Computed values

- Pb4S3Se (space group Cmmm), +1.5% biaxial strain in the (001) plane: PET-OMat-S (machine-learned potential) energy relative to the unstrained cell 3.348 meV/atom, mean in-plane stress, positive in tension 1.272 GPa
- orthorhombic WGeSi (space group Cmcm), (010) plane strained biaxially by +2%, remaining dimensions unchanged: DFT-PBEsol energy relative to the unstrained cell 17.66 meV/atom, mean in-plane stress, positive in tension 9.577 GPa
- tetragonal Ni6FeMn (space group P4/mmm), +1% axial strain in the [001] direction: SevenNet-0 (machine-learned potential) energy relative to the unstrained cell 0.410 meV/atom, uniaxial stress, positive in tension 1.216 GPa
- Fe13Mn3 (space group P4/mmm), +1.5% biaxial strain in the (001) plane: MEAM (force field) energy relative to the unstrained cell 3.538 meV/atom, mean in-plane stress, positive in tension 3.198 GPa
- monoclinic NiPS3 (space group C2/m), +1% axial strain in the [100] direction: vdW-DF-cx (remark: not the ground state; doubtful) energy relative to the unstrained cell 0.534 meV/atom, uniaxial stress, positive in tension 1.208 GPa
- orthorhombic In4Au (space group Ccce), ε_biax = +1% in the (010) plane: vdW-DF2 (remark: doubtful) energy relative to the unstrained cell 0.759 meV/atom
- tetragonal Zn4RbAs3 (space group P4/mmm), ε_biax = +1.5% in the (001) plane: DFT (LDA) energy relative to the unstrained cell 2.387 meV/atom, mean in-plane stress, positive in tension 1.349 GPa
- Li2TaNbO6 (space group R-3), -4.5% biaxial strain in the (11-20) plane, other dimensions held: DFT-PBE energy relative to the unstrained cell 57.08 meV/atom, mean in-plane stress, positive in tension -19.94 GPa
- trigonal YLa5O9 (space group P3m1), (11-20) plane strained biaxially by +1.5%, remaining dimensions unchanged: DFT-PBE energy relative to the unstrained cell 5.193 meV/atom, mean in-plane stress, positive in tension 3.406 GPa
- baddeleyite TiO2, ε_biax = +2% in the (100) plane: rSCAN (remark: doubtful: it includes the strain energy of another functional's geometry) energy relative to the unstrained cell 6.318 meV/atom
- monoclinic TaYLi4O6 (space group C2), +1.6% axial strain in the [100] direction: SevenNet-0 (machine-learned potential) energy relative to the unstrained cell 0.617 meV/atom, uniaxial stress, positive in tension 1.150 GPa
- CuPt-ordered InP0.5As0.5 (space group R3m), (0001) plane strained biaxially by +3%, remaining dimensions unchanged: DFT-PBE energy relative to the unstrained cell 17.93 meV/atom, mean in-plane stress, positive in tension 3.451 GPa
- LiZnPO4 (space group I-4), +2% uniaxial strain along [001]: PET-OMat-S (machine-learned potential) energy relative to the unstrained cell 0.583 meV/atom, uniaxial stress, positive in tension 0.808 GPa
- orthorhombic Cu2AgCo (space group Pmm2), -1.6% axial strain in the [001] direction: EAM (force field) energy relative to the unstrained cell 0.819 meV/atom, uniaxial stress, positive in tension -1.233 GPa
- monoclinic HgAg2SiO4 (space group Pc), +1.6% [010] uniaxial strain, lateral dimensions fixed: SevenNet-l3i5 (machine-learned potential) energy relative to the unstrained cell 1.344 meV/atom, uniaxial stress, positive in tension 1.787 GPa
- theta-Ga2Cu (space group P4/mmm), (001) plane strained biaxially by +4.5%, remaining dimensions unchanged: PET-OMat-S (machine-learned potential) energy relative to the unstrained cell 26.67 meV/atom, mean in-plane stress, positive in tension 5.338 GPa
- GeS, sheet, isotropic in-plane strain of +2%: DFT-PBE energy relative to the unstrained cell 3.653 meV/atom, mean in-plane stress, positive in tension 0.846 N/m
- orthorhombic NbFeBa2O6 (space group Amm2), (001) plane strained biaxially by +1.6%, remaining dimensions unchanged: SevenNet-0 (machine-learned potential) energy relative to the unstrained cell 6.244 meV/atom, mean in-plane stress, positive in tension 4.255 GPa
- tetragonal NbTaSrLi2O7 (space group I4mm), -2% axial strain in the [001] direction: DFT-PBEsol energy relative to the unstrained cell 1.410 meV/atom, uniaxial stress, positive in tension -1.555 GPa
- Ag3As (space group Pmm2), +2% biaxial strain in the (001) plane, other dimensions held: PET-MAD-S 1.6 (machine-learned potential) energy relative to the unstrained cell 8.339 meV/atom, mean in-plane stress, positive in tension 3.632 GPa
- orthorhombic MnRuO4 (space group Pmmm), ε_biax = -1% in the (001) plane: SevenNet-l3i5 (machine-learned potential) energy relative to the unstrained cell 3.304 meV/atom, mean in-plane stress, positive in tension -5.335 GPa
- BaTi2O5 (space group C2/m), -3% biaxial strain in the (001) plane: SevenNet-0 (machine-learned potential) energy relative to the unstrained cell 16.16 meV/atom, mean in-plane stress, positive in tension -6.532 GPa
- orthorhombic NiCoMn2 (space group Pmmm), ε_biax = +1% in the (001) plane: MEAM (force field) energy relative to the unstrained cell 1.904 meV/atom, mean in-plane stress, positive in tension 2.633 GPa
- rhombohedral ordered Mg0.75Zn0.25O (space group R-3m), -0.5% axial strain in the [0001] direction: PBE+D3(BJ) energy relative to the unstrained cell 0.262 meV/atom, uniaxial stress, positive in tension -1.514 GPa